{"compound": "O vacancy with added OH near the interface of SiO2 on Si0.75Ge0.25(001) strained to Si", "system": "0.3 Å into the Si0.75Ge0.25 from interface 1", "method": "DFT-r2SCAN", "remark": "one site in one model; a lower structure may be missing; not checked against measurements", "passivation reaction energy (negative if exothermic) exchanging atoms with H2 molecules and O2 molecules at a Fermi level at mid-gap of Si0.75Ge0.25 [eV]": -3.75, "energy of passivation by H2O with release of 1/2 H2 (exothermic if negative), Fermi level at mid-gap of Si0.75Ge0.25 [eV]": -1.26}
{"compound": "regular Si-Si bond with added H and OH near the interface of Si4O5N2 on Si(001)", "system": "0.1 Å into the amorphous Si4O5N2 from interface 2", "method": "DFT-HSE06", "remark": "one site in one model; a lower state of another sort isn't counted; a lower structure may be missing; its depth differs with its charge; not checked against measurements", "reaction energy for passivation exchanging atoms with gas-phase H2 and O2, Fermi level at mid-gap of Si, exothermic negative [eV]": -2.73, "passivation reaction energy (negative if exothermic) from H2O (Fermi level at mid-gap of Si) [eV]": -0.11}